Calculated properties

rearranged amorphous SiO₂ with OH, then modified by adding 4.1 HCl per nm², recoil ejection of SiCl2 from the surface, SiCl₂ given 24.4 eV along the outward surface normal as one unit, bound by 2 Si-O bonds, Si 2.29 Å beneath the top atom, 1.45 nm² cell, T = 0 K, one MD run, leaving fragment counted as the kicked atoms and any ligands that stayed on them, without those that detached
functional: r2SCAN molecular dynamics
remark: a learned potential made the glass
sphere-integrated spin magnetization of the escaping fragment at 76.45 fs: 0.31 Bohr magnetons
sphere-integrated spin magnetization of the escaping fragment at 91.45 fs: 0.00 Bohr magnetons
sphere-integrated spin magnetization of the escaping fragment at 107.95 fs: 0.00 Bohr magnetons